Simulation summary

With DFT (r2SCAN), we obtain for AlWMoNb3 (Cm, no. 8) a Mo–neighbour distance averaged over the 8 closest atoms of 2.765 Å and a Nb–neighbour distance averaged over the 8 closest atoms of 2.820 Å.
With DFT (r2SCAN), we obtain for MoTi5(001) surface (P-1, no. 2) (6.6 Å thick film) a work function of 4.29 eV.